Task: estimate the r²SCAN result for a bismuth-for-germanium substitution (site 8 of 12) in trigonal ordered Sn0.125Ge0.75Si0.125 (space group P3m1) (1 of 36 replaced).
Answer: substitution energy 1.40 eV

Q: What does r²SCAN give for a gallium-for-germanium substitution (next to 5 Ni and 4 Pt) in tetragonal PtNi3Ge2 (space group P4mm) (dopant: Ga, 25%)?
A: The density of states within about 0.4 eV of the Fermi level is 0.329 states/eV per atom.

Q: What does r²SCAN+D4 give for an ultrathin sheet of rhombohedral LuOBr (space group R-3m) (2-layer stack)?
A: The cleavage energy is 0.16 J/m2.

Task: estimate the r²SCAN result for a neutral Sn vacancy in Sr2SnSb2 (space group P4/mbm) (30-atom cell).
Answer: mean outward shift of the defect site's first shell of neighbours -0.038 Å and largest shift of a host atom 0.222 Å

Q: What does HSE give for a slab cut parallel to the (010) plane of LuYO4 (approximately 7 Å thick, indexed in the ordered unit cell, with Sc on the outermost Lu sites)?
A: The calculated band gap is 4.10 eV.

Task: estimate the GGA-PBEsol result for tetragonal Cd2HgS2Te (space group I-4m2).
Answer: shear modulus (Hill average) 15.11 GPa, Young's modulus (Hill average) 41.39 GPa, elastic constant C11 81.98 GPa, elastic constant C12 32.34 GPa, elastic constant C13 46.49 GPa and elastic constant C33 61.84 GPa

Q: What does r²SCAN+SOC give for orthorhombic AgCu9 (space group Pmmm)?
A: The density of states within about 0.4 eV of the Fermi level is 0.282 states/eV per atom.

Task: estimate the HSE result for tetragonal SrPdZnSn2 (space group P4/nmm) (remark: doubtful: it includes the strain energy of another functional's geometry).
Answer: energy of formation -0.63 eV/atom

Task: estimate the r²SCAN+SOC result for the (010) surface of Pt2B (space group Pnnm) (8.4 Å film).
Answer: surface energy 2.08 J/m2

Task: estimate the r²SCAN result for a neutral platinum-on-iron antisite defect (site 3 of 3) in cubic Fe14CoPt (space group Pm-3m) (32-atom simulation cell, with respect to the elemental phases).
Answer: defect formation energy -0.83 eV

Q: What does vdW-DF give for PtNi6Zn2 (space group C2/m) (remark: doubtful: it includes the strain energy of another functional's geometry)?
A: The energy of formation is -0.12 eV/atom.

Task: estimate the HSE result for trigonal LaPtSbO6 (space group P312).
Answer: calculated widest gap near the Fermi level 4.159 eV and calculated gap between filled and empty levels 4.159 eV

Task: estimate the PBE0 result for a gallium-for-indium substitution in rhombohedral ordered In0.2Al0.8P0.6Sb0.4 (space group R3m) (1 of 4 replaced).
Answer: calculated widest gap near the Fermi level 1.818 eV and calculated gap between filled and empty levels 1.818 eV

Q: What does r²SCAN give for a neutral vacancy on the antimony sublattice (5-fold site) in tetragonal Ba2Pd4SnSb3 (space group P-4m2) (periodic cell with 30 atoms)?
A: The mean outward shift of the defect site's first shell of neighbours is 0.426 Å and the largest shift of a host atom is 0.487 Å.

Q: What does GGA-PBEsol give for a (11-20)-oriented rhombohedral Cu7Al surface (space group R-3m) (6.4 Å thin film)?
A: The calculated band gap is 0.00 eV.

Q: What does LDA give for FeBiO4 (space group Cmmm)?
A: The density of states within about 0.4 eV of the Fermi level is 0.510 states/eV per atom, the spin polarisation near the Fermi level is -22.29 % and the largest spin moment on one atom is 3.460 μB.